* lutetium oxysulfide (Lu2O2S) [P-3m1, trigonal]: r2SCAN meta-GGA bulk modulus 137 GPa